With hybrid DFT (HSE06), we obtain for W hopping between interstitial positions in diamond cubic elemental silicon (space group Fd-3m, no. 227) (path: the lowest for long-range travel, charge +1) (remark: a change of spin could lower the barrier; the same calculation in r2SCAN missed its lab check) a lowest principal value of the saddle's elastic dipole less the ground state's orientation average (positive if it expands the crystal) of 6.8 eV, a middle principal value of the saddle's elastic dipole less the ground state's orientation average (positive if it expands the crystal) of 6.8 eV and a highest principal value of the saddle's elastic dipole less the ground state's orientation average (positive if it expands the crystal) of 7.7 eV. Calculations on H substituting for N (H(N)) in w-aluminium nitride (charge state +2, free-carrier scattering neglected, defect concentration 1 × 10²⁰ cm⁻³, directionally averaged) with r²SCAN + T-matrix and Boltzmann transport (remark: this method missed its lab check on dopants that give free carriers; the defect's scattering is probably a little low) yield a reduction of the lattice thermal conductivity at 300 K of 52 % and an added thermal resistivity at 300 K of 3.2 m K/kW.